Experimentally, unstrained AlAs (F-43m) has a density of 3.79 g/cm³ (298 K). r2SCAN meta-GGA gives NiAs-type AlAs (+1% (0001) biaxial strain) an a-axis lattice constant of 3.799 Å, a lattice parameter c of 5.869 Å, a ρ of 4.615 g/cc, a nearest-neighbor distance averaged over all atoms of 2.639 Å, a shortest As nearest-neighbour distance of 2.639 Å and a distance from As to its farthest first-shell neighbor of 2.639 Å. B3LYP gives YAuOS (Cmme) (-1% (001) biaxial strain) a theoretical band-gap energy of 1.63 eV. PET-OMat-S (machine-learned potential) predicts that La2FeIn (P4/mmm) (remark: doubtful: it relaxed to a cell whose proportions differ from the given one's by over 8%) has an E_form of -0.09 eV per atom. PBEsol+DMFT gives Ni2PdSn2 (P3m1) a highest long-lived on-site d-electron moment in the paramagnetic (PM) phase of 0.081 μ_B, a largest instantaneous d-electron local moment of 0.981 μ_B and a ratio of the quasiparticle effective mass to the band mass of 1.261.